DFT results

With r²SCAN+rVV10, we obtain for the ligand transfer O* + Hacac → O-H* + acac*, which hands acac to a top Mo atom (originally bonded to 6 O) on α-MoO3 (010), clean surface (1.29 nm² cell) (remark: not checked against measurements; the slab may be too thin) an intrinsic activation energy (relative to the adsorbed reactant) of 0.99 eV, a relative energy of the transition state, with the separated reactants as zero of 0.58 eV, an activation energy of the reverse reaction of 0.58 eV and an overall barrier height, max(Ej − Ei) for state j after state i of 0.99 eV.